First-principles data

| compound | space group | case | theory | remark | total magnetization of the cell [μ_B] | largest atomic spin magnetic moment [μ_B] |
|---|---|---|---|---|---|---|
| SrAgCrSe3 | P21/m | neutral Cr vacancy, 24-atom cell | r2SCAN | doubtful: the moment doesn't fit the electron count, so bands are partly filled on this k-mesh | 7.267 | 3.054 |
| tetragonal MgBeSi₂P₄ | I4̄ | Si-site Sb (SbSi) (site 2 of 2), 1 of 10 replaced | r2SCAN | - | 0.998 | 0.086 |
| orthorhombic ZrNbO₄F | P222₁ | Zr-site La (LaZr), 1 of 4 replaced | LDA | doubtful | 0.457 | 0.048 |
| monoclinic Mn₂PdN | C2/m | N-site O (ON), 1 of 8 replaced | HSE06 | - | 0.957 | 3.834 |